DFT results

Within r²SCAN, Sr4CdTl3 (space group I4/mmm) is found to have a volume per atom of 33.4 Å³/atom.

Within r²SCAN, Ni2RhPt8 (space group C2/m) is found to have a resistivity–mean free path product along the worst axis of 11.9 ×10⁻¹⁶ Ω m² and a degree of transport spin polarisation of 2 %.

Hf4CuAu (space group P4/mmm) was studied in r²SCAN, where its average atomic basin volume of hafnium from Bader analysis equals 17.6 Å3, its average atomic basin volume of copper from Bader analysis equals 19.1 Å3 and its average atomic basin volume of gold from Bader analysis equals 24.4 Å3.

Nb2SbO7F (space group Cmmm) was studied in r2SCAN shifted to the HSE06 gap, where its long-wavelength refractive index equals 2.18, its ε∞ equals 4.74, its index of refraction n for 589 nm light equals 2.25, its birefringence in the long-wavelength limit equals 0.346, its birefringence value (Δn) at λ = 589 nm equals 0.416 and its Abbe number equals 20.

Sc2InAl (space group I4/mmm) was studied in r²SCAN, where its occupation n_3p per Al atom equals 2.4 and its occupied Al 3p band centre relative to EF equals -2.49 eV.

La3Rh7Au2 (space group R-3m) was studied in r²SCAN, where its width of the hyperbolic frequency range equals 0.00 eV and its mean interband ε″ (800–2500 nm) equals 57.

Within r2SCAN+rVV10, Rb3PtP2 (space group C2/c) is found to have a density of states at the Fermi level of 0.13 per eV per atom.

C30H40S2 (space group P-1) was studied in r²SCAN, where its band gap Eg neglecting spin-orbit coupling (r2SCAN) equals 2.89 eV.

Within r2SCAN+U, SrMgFe(PO4)2 (space group P-1) is found to have an absolute value of eQV_zz/h at the magnesium nucleus of 9.75 MHz, a highest Mg NQR frequency of 2.92 MHz, a principal component of the electric field gradient at the iron site of 16.1 ×10²¹ V/m² and a Fe-site field-gradient asymmetry parameter of 0.41.

Within r²SCAN, Cu4AgZn8 (space group I4/mmm) is found to have an absorption cross section per particle volume (C_abs/V) for a small sphere immersed in water, 400 to 700 nm of 9.8 μm²/μm³ and an absorption cross section per particle volume (C_abs/V) for a small sphere immersed in water, 700 to 1350 nm of 2.6 μm²/μm³.

Ti3SbTe3 (space group P63/m) was studied in r2SCAN+rVV10, where its density of states at the Fermi level equals 0.39 per eV per atom.

ZrPd2Zn (space group Fm-3m) was studied in r²SCAN, where its bulk modulus B0 equals 156 GPa.

Within r²SCAN, BaZn2(BO3)2 (space group P-1) is found to have a stiffness coefficient c44 of 22.5 GPa, a stiffness coefficient c55 of 33.3 GPa, a stiffness coefficient c66 of 35.4 GPa, a stiffness coefficient c14 of -9.4 GPa, a stiffness coefficient c15 of 35.3 GPa and a stiffness coefficient c16 of 2.2 GPa.

RhPtCuSn (space group F-43m) was studied in r²SCAN, where its N_4d(EF) of Rh in states/(eV·Rh atom) equals 1.24, its N_5d(EF) of Pt in states/(eV·Pt atom) equals 0.51, its N_3d(EF) of Cu in states/(eV·Cu atom) equals 0.10, its N_5s(EF) of Sn in states/(eV·Sn atom) equals 0.042 and its N_5p(EF) of Sn in states/(eV·Sn atom) equals 0.46.

Within r2SCAN shifted to the HSE06 gap + SOC, TlHIF7 (space group P-1) is found to have a long-wavelength refractive index of 1.67, an ε∞ of 2.80, an index of refraction n for 589 nm light of 1.70, a birefringence in the long-wavelength limit of 0.090, a birefringence value (Δn) at λ = 589 nm of 0.097 and an Abbe number of 34.

LiLaNp2O8 (space group Cmmm) was studied in r2SCAN+U, where its convex hull distance ΔE_hull equals 56 meV/atom and its crystallographic density Dx equals 7.03 g/cc.